DFT results

MeSO3H adsorbed on amorphous SiO2 with 4.1 Si-CH3 per nm², molecular adsorbate, areal density 0.69 nm⁻² by ωB97M-V//r2SCAN+rVV10 (remark: not checked against measurements; one small patch, and a learned potential made the glass) -> electronic adsorption energy ΔE_ads, exothermic negative -0.82 eV